compound & symmetry & theory & remark & excess enthalpy over a mechanical mixture of P-6m2 Zr4C2PSe and P-6m2 Zr4C2AsSe [meV/atom] \\
\hline
Zr12C6AsP2Se3 & P-62m & BEEF-vdW & doubtful: it includes the strain energy of another functional's geometry & 2.805 \\